compound & symmetry & case & theory & calculated bandgap [eV] \\
\hline
AgCuZnGeSe$_{4}$ & I$\bar{4}$ & fixed AgCuZnSnSe$_{4}$ cell & LDA & 0.00 \\
Cd$_{2}$AlBiO$_{6}$ & R3 & fixed Mg$_{2}$AlBiO$_{6}$ cell & r2SCAN0 & 3.73 \\